First-principles data

Y4Si7 (#12) by DFT (r2SCAN) (remark: metallic, and in good metals electrons carry most of the heat) -> bulk modulus divided by modulus of rigidity 2.14, longitudinal sound velocity 5.65 km/s, transverse speed of sound 3.03 km/s, mean sound velocity v_m 3.38 km/s, Debye temperature (Θ_D) 370 K, minimal lattice thermal conductivity (k_min) 0.88 W/(m K)
MgCuSi2As4 (#82) by DFT (r2SCAN) (remark: metallic, and in good metals electrons carry most of the heat) -> bulk modulus divided by modulus of rigidity 3.23, longitudinal sound velocity 4.90 km/s, transverse speed of sound 2.30 km/s, mean sound velocity v_m 2.58 km/s, Debye temperature (Θ_D) 275 K, minimal lattice thermal conductivity (k_min) 0.67 W/(m K)
Ca6GaSn2 (#189) by DFT (r2SCAN) (remark: metallic, and in good metals electrons carry most of the heat) -> bulk modulus divided by modulus of rigidity 1.38, longitudinal sound velocity 4.63 km/s, transverse speed of sound 2.82 km/s, mean sound velocity v_m 3.11 km/s, Debye temperature (Θ_D) 294 K, minimal lattice thermal conductivity (k_min) 0.57 W/(m K)
Ba2ZnTeO6 (#225) by DFT (r2SCAN) -> bulk modulus divided by modulus of rigidity 2.21, longitudinal sound velocity 5.54 km/s, transverse speed of sound 2.94 km/s, mean sound velocity v_m 3.29 km/s, Debye temperature (Θ_D) 411 K, minimal lattice thermal conductivity (k_min) 1.1 W/(m K)
La3Al4Sn2 (#189) by DFT (r2SCAN) (remark: metallic, and in good metals electrons carry most of the heat) -> bulk modulus divided by modulus of rigidity 1.78, longitudinal sound velocity 4.47 km/s, transverse speed of sound 2.54 km/s, mean sound velocity v_m 2.82 km/s, Debye temperature (Θ_D) 285 K, minimal lattice thermal conductivity (k_min) 0.61 W/(m K)
Sc3Cu2Zn (P4/mmm) by DFT (r2SCAN) (remark: metallic, and in good metals electrons carry most of the heat) -> bulk modulus divided by modulus of rigidity 1.98, longitudinal sound velocity 5.42 km/s, transverse speed of sound 2.98 km/s, mean sound velocity v_m 3.32 km/s, Debye temperature (Θ_D) 381 K, minimal lattice thermal conductivity (k_min) 0.94 W/(m K)
Zr3Ti2Si3 (#193) by DFT (r2SCAN) (remark: metallic, and in good metals electrons carry most of the heat) -> bulk modulus divided by modulus of rigidity 1.43, longitudinal sound velocity 7.06 km/s, transverse speed of sound 4.25 km/s, mean sound velocity v_m 4.70 km/s, Debye temperature (Θ_D) 539 K, minimal lattice thermal conductivity (k_min) 1.3 W/(m K)
Au2SbS2 (#12) by r²SCAN+rVV10 -> bulk modulus divided by modulus of rigidity 4.76, longitudinal sound velocity 2.29 km/s, transverse speed of sound 0.93 km/s, mean sound velocity v_m 1.05 km/s, Debye temperature (Θ_D) 108 K, minimal lattice thermal conductivity (k_min) 0.28 W/(m K)
chromium oxybromide (#59) by r²SCAN+U+rVV10 -> bulk modulus divided by modulus of rigidity 1.47, longitudinal sound velocity 4.47 km/s, transverse speed of sound 2.67 km/s, mean sound velocity v_m 2.95 km/s, Debye temperature (Θ_D) 339 K, minimal lattice thermal conductivity (k_min) 0.81 W/(m K)
Mg3Ag4Ga (#166) by DFT (r2SCAN) (remark: metallic, and in good metals electrons carry most of the heat) -> bulk modulus divided by modulus of rigidity 2.79, longitudinal sound velocity 4.08 km/s, transverse speed of sound 2.01 km/s, mean sound velocity v_m 2.26 km/s, Debye temperature (Θ_D) 259 K, minimal lattice thermal conductivity (k_min) 0.67 W/(m K)
TiNb3Sn2B2 (P3m1) by DFT (r2SCAN) (remark: metallic, and in good metals electrons carry most of the heat) -> bulk modulus divided by modulus of rigidity 1.73, longitudinal sound velocity 6.00 km/s, transverse speed of sound 3.43 km/s, mean sound velocity v_m 3.81 km/s, Debye temperature (Θ_D) 448 K, minimal lattice thermal conductivity (k_min) 1.1 W/(m K)
Ag2GeSbTe4 (#10) by r²SCAN+rVV10 (remark: metallic, and in good metals electrons carry most of the heat) -> bulk modulus divided by modulus of rigidity 2.32, longitudinal sound velocity 3.66 km/s, transverse speed of sound 1.91 km/s, mean sound velocity v_m 2.14 km/s, Debye temperature (Θ_D) 214 K, minimal lattice thermal conductivity (k_min) 0.47 W/(m K)
Zr3IrPd (#63) by DFT (r2SCAN) (remark: metallic, and in good metals electrons carry most of the heat) -> bulk modulus divided by modulus of rigidity 3.96, longitudinal sound velocity 4.48 km/s, transverse speed of sound 1.95 km/s, mean sound velocity v_m 2.20 km/s, Debye temperature (Θ_D) 245 K, minimal lattice thermal conductivity (k_min) 0.65 W/(m K)
Sc2AuZn (P4/mmm) by DFT (r2SCAN) (remark: metallic, and in good metals electrons carry most of the heat) -> bulk modulus divided by modulus of rigidity 1.93, longitudinal sound velocity 4.60 km/s, transverse speed of sound 2.55 km/s, mean sound velocity v_m 2.84 km/s, Debye temperature (Θ_D) 318 K, minimal lattice thermal conductivity (k_min) 0.76 W/(m K)
rhombohedral tetracesium lead hexabromide by r²SCAN+rVV10 -> bulk modulus divided by modulus of rigidity 1.79, longitudinal sound velocity 2.38 km/s, transverse speed of sound 1.35 km/s, mean sound velocity v_m 1.50 km/s, Debye temperature (Θ_D) 129 K, minimal lattice thermal conductivity (k_min) 0.23 W/(m K)
ferric vanadate-II by r²SCAN+U -> bulk modulus divided by modulus of rigidity 1.78, longitudinal sound velocity 6.67 km/s, transverse speed of sound 3.78 km/s, mean sound velocity v_m 4.20 km/s, Debye temperature (Θ_D) 547 K, minimal lattice thermal conductivity (k_min) 1.5 W/(m K)
C5H3AgO3 (#14) by r²SCAN+rVV10 -> bulk modulus divided by modulus of rigidity 2.74, longitudinal sound velocity 3.30 km/s, transverse speed of sound 1.63 km/s, mean sound velocity v_m 1.83 km/s, Debye temperature (Θ_D) 251 K, minimal lattice thermal conductivity (k_min) 0.77 W/(m K)
Rh2CuIn (#225) by DFT (r2SCAN) (remark: metallic, and in good metals electrons carry most of the heat) -> bulk modulus divided by modulus of rigidity 3.16, longitudinal sound velocity 4.94 km/s, transverse speed of sound 2.33 km/s, mean sound velocity v_m 2.62 km/s, Debye temperature (Θ_D) 319 K, minimal lattice thermal conductivity (k_min) 0.89 W/(m K)
C6H6BrCdNO3 (#2) by r²SCAN+rVV10 -> bulk modulus divided by modulus of rigidity 2.95, longitudinal sound velocity 3.18 km/s, transverse speed of sound 1.53 km/s, mean sound velocity v_m 1.73 km/s, Debye temperature (Θ_D) 226 K, minimal lattice thermal conductivity (k_min) 0.67 W/(m K)
CuNpO4 (#14) by DFT (r2SCAN) -> bulk modulus divided by modulus of rigidity 2.48, longitudinal sound velocity 4.79 km/s, transverse speed of sound 2.45 km/s, mean sound velocity v_m 2.75 km/s, Debye temperature (Θ_D) 349 K, minimal lattice thermal conductivity (k_min) 0.98 W/(m K)
Fe4Ni3Pt4 (#71) by DFT (r2SCAN) (remark: metallic, and in good metals electrons carry most of the heat) -> bulk modulus divided by modulus of rigidity 2.78, longitudinal sound velocity 4.78 km/s, transverse speed of sound 2.36 km/s, mean sound velocity v_m 2.65 km/s, Debye temperature (Θ_D) 335 K, minimal lattice thermal conductivity (k_min) 0.96 W/(m K)
K2MoH7 (#15) by DFT (r2SCAN) -> bulk modulus divided by modulus of rigidity 1.54, longitudinal sound velocity 5.20 km/s, transverse speed of sound 3.07 km/s, mean sound velocity v_m 3.40 km/s, Debye temperature (Θ_D) 455 K, minimal lattice thermal conductivity (k_min) 1.3 W/(m K)
ScZrPd (#99) by DFT (r2SCAN) (remark: metallic, and in good metals electrons carry most of the heat) -> bulk modulus divided by modulus of rigidity 2.70, longitudinal sound velocity 4.75 km/s, transverse speed of sound 2.37 km/s, mean sound velocity v_m 2.66 km/s, Debye temperature (Θ_D) 292 K, minimal lattice thermal conductivity (k_min) 0.72 W/(m K)
LaYTe3 (#63) by r²SCAN+rVV10 -> bulk modulus divided by modulus of rigidity 2.40, longitudinal sound velocity 3.69 km/s, transverse speed of sound 1.91 km/s, mean sound velocity v_m 2.14 km/s, Debye temperature (Θ_D) 197 K, minimal lattice thermal conductivity (k_min) 0.40 W/(m K)